DFT results

crystal	symmetry	case	method	mean distance to the closest neighbouring atom [angstrom]	vertical distance between the top and bottom atoms [angstrom]	lattice parameter a [angstrom]	cell length b [angstrom]
Bi3InSb2Te9	Cm	sheet, 1 layer	r2SCAN+D3(BJ)	3.014	7.520	4.320	22.39